r2SCAN+rVV10 gives perovskite BaZrO3 with 2 Ga for Zr and 1 O vacancy in 8 formula units (lowest arrangement found, stress-free, space group Amm2) (remark: not checked against measurements; its symmetry isn't settled) a largest oxygen shift from the ideal position of 0.13 Å.
r2SCAN+rVV10 predicts that Si-alloyed SrZrO3 perovskite with 1 Si on the Zr sublattice per 8 formula units (sp. gr. R-3, zero applied stress) (remark: not checked against measurements) has a largest oxygen shift from the ideal position of 0.53 Å.
r2SCAN+rVV10 predicts that Ba-alloyed SrTiO3 perovskite with 4 Ba on the Sr sublattice per 8 formula units (one quasi-random cell, (110) film at 0% biaxial strain, space group Cc) (remark: not checked against measurements; for one orientation of the dopants) has a largest oxygen shift from the ideal position of 0.06 Å.
r2SCAN+rVV10 predicts that Sn-alloyed SrZrO3 perovskite with 6 Sn on the Zr sublattice per 8 formula units (single SQS, zero stress, space group P21/m) (remark: not checked against measurements) has a largest oxygen shift from the ideal position of 0.42 Å.
r2SCAN+rVV10 predicts that Pb-alloyed BaTiO3 perovskite with 1 Pb on the Ba sublattice per 8 formula units (sp. gr. R3m, zero applied stress) (remark: not checked against measurements) has a largest oxygen shift from the ideal position of 0.04 Å.
r2SCAN+rVV10 gives rutile TiO2 with 1 Dy for Ti and 1 Ta for Ti in 16 formula units (lowest arrangement found, stress-free, space group Cm) (remark: not checked against measurements; the rutile cell can't hold a distortion that may lower it) a largest oxygen shift from the ideal position of 0.34 Å.
r2SCAN+rVV10 gives Nd-substituted SrZrO3 perovskite (2 Nd replacing Sr, 1 Sr vacancy, 8-f.u. cell) (lowest in energy of the configurations tested, no applied stress, space group Pm) (remark: not checked against measurements) a largest oxygen shift from the ideal position of 0.59 Å.
r2SCAN+rVV10 gives perovskite-phase CaTiO3 with In occupying 1 of the Ti sites and F occupying 1 of the O sites in 8 formula units (most stable arrangement identified, P1 cell fully relaxed at 0 GPa) (remark: not checked against measurements) a largest oxygen shift from the ideal position of 0.65 Å and a largest fluorine shift from the ideal position of 0.64 Å.